Calculated properties

WTaN [P4/nmm] / DFT (r2SCAN) (remark: with spin-orbit coupling) / E_hull (compound itself excluded from the hull): 83 meV/atom
RuN3F2 [P-1] / DFT (r2SCAN) / r2SCAN-calculated ε_inf: 3.36
LiGeS [P-3m1] / hybrid DFT (HSE06) / theoretical direct band gap: 0.41 eV
Hf12MgLi3N16 [C2/m] / DFT (r2SCAN) / shear modulus: 186 GPa / E: 447 GPa
Zn4Ge3Se10 [I-42d] / r2SCAN+rVV10 / formation enthalpy: -0.5 eV per atom
Bi7Cs3 [P212121] / r2SCAN+rVV10 / magnetic moment per atom: 0.0 Bohr magnetons per atom
Bi2Y4KTe3 [R-3m] / r2SCAN+rVV10 / shear modulus: 28 GPa / E: 70 GPa
YSi3O [P-3m1] / DFT (r2SCAN) / shear modulus: 68 GPa / E: 168 GPa
WO2 [Fm-3m], temperature: 300 / Boltzmann equation in r2SCAN+U (remark: without scattering by spins) / orientation-averaged phonon thermal conductivity at T = 300 K from r²SCAN+U Boltzmann transport calculations: 45.12 W/(m·K) / κ_lat along the lowest-conductivity axis (T = 300 K, BTE, r²SCAN+U): 45.12 W/(m·K) / ratio of maximum to minimum directional lattice thermal conductivity at 300 K from the Boltzmann transport equation with r2SCAN+U: 1.00
Mg3H4O [R-3m] / r2SCAN+rVV10 / shear modulus: 30 GPa / E: 70 GPa
Mg6Sc2N [P-3m1], compare: mixture / RPBE against the same mixture relaxed again / energy above the competing-phase mixture (RPBE): 10 meV/atom
Nb4Ti2Hf [R-3m] / DFT (r2SCAN) (remark: the magnetic order is undecided) / magnetic moment per atom: 0.1 Bohr magnetons per atom